Calculated properties

GGA-PBEsol predicts that BrCaO6Tl in P312 (constrained to the CaTlO6I lattice) (remark: doubtful) has an average electronic part of the relative permittivity of 4.718 and a long-wavelength refractive index n_∞ averaged over polarisation directions of 2.172.

GGA-PBEsol gives RbPbBr3 (rubidium tribromoplumbate) in Pnma an average electronic part of the relative permittivity of 4.140 and a long-wavelength refractive index n_∞ averaged over polarisation directions of 2.035.

r²SCAN predicts that F4O3SeY4 in I4mm has an average electronic part of the relative permittivity of 4.327, a long-wavelength refractive index n_∞ averaged over polarisation directions of 2.080 and a n_e − n_o of -0.154.

GGA-PBEsol gives KLi2P in Pmmn (remark: doubtful) an average electronic part of the relative permittivity of 5.774, an isotropic average of the lattice thermal conductivity tensor at 300 K of 2.782 W/(m K), an average κ_L at 300 K (isotopically pure) of 2.823 W/(m K) and a long-wavelength refractive index n_∞ averaged over polarisation directions of 2.403.

GGA-PBEsol gives MgO4Y2 in Fd-3m an average electronic part of the relative permittivity of 3.766, a long-wavelength refractive index n_∞ averaged over polarisation directions of 1.941 and a n_e − n_o of 0.000.

GGA-PBEsol gives AgCsKSb in Ama2 an average electronic part of the relative permittivity of 7.327 and a long-wavelength refractive index n_∞ averaged over polarisation directions of 2.707.

r²SCAN predicts that Al2Au2SSe3 in P1 has an average electronic part of the relative permittivity of 8.269 and a long-wavelength refractive index n_∞ averaged over polarisation directions of 2.876.

r2SCAN+D3(BJ) gives BiBr3Cl3Li2Rb in P1 an average electronic part of the relative permittivity of 2.927 and a long-wavelength refractive index n_∞ averaged over polarisation directions of 1.711.

GGA-PBEsol gives Bi2NaRbTe4 in C2 (remark: doubtful) an average electronic part of the relative permittivity of 11.81 and a long-wavelength refractive index n_∞ averaged over polarisation directions of 3.436.

GAM gives AgBiBr5ClFr2 in I4mm an average electronic part of the relative permittivity of 4.455 and a long-wavelength refractive index n_∞ averaged over polarisation directions of 2.111.

r²SCAN gives AsBe2P3Sn2 in C2 (+2.4% biaxial strain in (001), no Poisson relaxation) (remark: doubtful) an average electronic part of the relative permittivity of 10.36 and a long-wavelength refractive index n_∞ averaged over polarisation directions of 3.219.

GGA-PBEsol gives AsCaFZn in P4/nmm (remark: doubtful: two programs disagree under PBEsol) an average electronic part of the relative permittivity of 8.316, a phonon thermal conductivity along the c-axis at 300 K of 2.403 W/(m K) and a long-wavelength refractive index n_∞ averaged over polarisation directions of 2.884.

GGA-PBEsol gives SrYCuSe3 in Cmcm (remark: doubtful) an average electronic part of the relative permittivity of 7.958 and a long-wavelength refractive index n_∞ averaged over polarisation directions of 2.821.

GGA-PBEsol gives O6Sc3Y in R-3 an average electronic part of the relative permittivity of 4.394, a long-wavelength refractive index n_∞ averaged over polarisation directions of 2.096 and a n_e − n_o of -0.131.

r2SCAN+D3(BJ)-ATM gives Cs2RbBi3Te2SSe3 in P1 an average electronic part of the relative permittivity of 8.469 and a long-wavelength refractive index n_∞ averaged over polarisation directions of 2.910.

GGA-PBEsol gives AlLuO6Sc2 in R3 an average electronic part of the relative permittivity of 4.430, a long-wavelength refractive index n_∞ averaged over polarisation directions of 2.105 and a n_e − n_o of -0.073.